Calculated properties

[r2SCAN with HSE06 band edges] Nb4N5/CdZnTe2(001) (remark: this method failed its lab check): n-type Schottky barrier = 0.76 eV, p-type Schottky barrier = 0.72 eV
[r2SCAN+rVV10] F-43m ZnSe(110) on F-43m AlAs(110): work of separation = 1.53 J m⁻², minimum film–substrate interatomic distance = 2.40 Å, interface dipole Δ = -0.11 eV
[r2SCAN+rVV10] TiO2(100) [P42/mnm] grown on GeSe(100) [Pnma]: work of separation = 0.31 J m⁻², shortest distance across the interface = 2.80 Å, interface dipole Δ = 0.78 eV
[r2SCAN+rVV10] WSe2(0001) [P63/mmc] grown on MgB7(011) [Imma]: work of separation = 0.61 J m⁻², shortest distance across the interface = 2.27 Å, interface dipole Δ = -0.64 eV